Calculated properties

| Crystal | Symmetry | Case | measured | Method | Result |
|---|---|---|---|---|---|
| monazite-type anhydrous calcium sulfate | - | substitutional tellurium impurity at the sulfur site, 1 out of 4 | - | DFT-HSE06 | lattice constant a 6.645 Å; lattice constant b 7.057 Å; lattice constant c 8.239 Å; mean distance from the doped site to its 4 nearest neighbours 1.801 Å; change in volume per atom 6.134 % |
| beta-LiPb | - | substitutional nickel impurity at the lithium site, dopant: Ni, 25% | - | DFT-PBEsol | lattice constant a 3.456 Å; mean distance from the doped site to its 8 nearest neighbours 2.883 Å; change in volume per atom -4.919 % |
| Ba2CaBiO6 | R-3 | substitutional cadmium impurity at the calcium site, 1 out of 4 | - | DFT-r2SCAN | lattice constant a 6.130 Å; lattice constant c 14.73 Å; mean distance from the doped site to its 6 nearest neighbours 2.228 Å; change in volume per atom -1.110 % |
| ordered CaSe0.25Te0.75 | Cmmm | - | - | DFT-r2SCAN | lattice constant a 8.879 Å; lattice constant b 12.54 Å; lattice constant c 4.433 Å |
| ZnIn6P5As2 | C2 | small pair separation | - | DFT-r2SCAN | lattice constant a 5.895 Å; lattice constant b 41.39 Å; lattice constant c 5.869 Å; shortest distance between the two Zn atoms 3.943 Å |
| rhombohedral bismuth triselenide | - | - | a = 4.14, c = 28.59 Å | r2SCAN+D3(BJ) | lattice constant a 4.142 Å; lattice constant c 29.40 Å |
| RhIn5 | Pmma | substitutional silver impurity at the indium site (site 1 of 4), 1 out of 20 | - | DFT-r2SCAN | lattice constant a 9.055 Å; lattice constant b 4.063 Å; lattice constant c 7.304 Å; mean distance from the doped site to its 2 nearest neighbours 2.806 Å; change in volume per atom -1.271 % |
| ordered Hf0.5Zr0.5Cu3 | R-3 | - | - | DFT-r2SCAN | lattice constant a 7.422 Å; lattice constant c 7.123 Å; density 9.543 g/cm³; mean distance to the nearest neighbour 2.492 Å; shortest distance between two atoms 2.425 Å |
| RuFeSi | Cmcm | - | - | DFT-PBEsol | lattice constant a 3.802 Å; lattice constant b 8.146 Å; lattice constant c 4.648 Å; density 8.535 g/cm³; mean distance to the nearest neighbour 2.387 Å; shortest distance between two atoms 2.324 Å |
| CsKCd2Sb2 | P-3m1 | - | - | DFT-r2SCAN | lattice constant a 4.851 Å; lattice constant c 11.08 Å; density 4.708 g/cm³; mean distance to the nearest neighbour 3.172 Å; shortest distance between two atoms 2.802 Å |
| wurtz-stannite Cu2CdSiS4 | - | substitutional tantalum impurity at the copper site, 1 out of 8 | - | DFT-r2SCAN | lattice constant a 7.661 Å; lattice constant b 6.510 Å; lattice constant c 6.260 Å; mean distance from the doped site to its 4 nearest neighbours 2.397 Å; change in volume per atom 2.098 % |
| Ag4Al3 | Immm | - | - | DFT-r2SCAN | lattice constant a 3.018 Å; lattice constant b 3.848 Å; lattice constant c 19.70 Å; density 7.439 g/cm³; mean distance to the nearest neighbour 2.758 Å; shortest distance between two atoms 2.729 Å |